{"compound": "gaseous Ir(C5Me5)", "system": "name: (pentamethylcyclopentadienyl)iridium", "method": "B2GP-PLYP-D3(BJ)//ωB97X-D3(BJ)", "remark": "not checked against measurements", "anion vertical detachment energy [eV]": 0.96}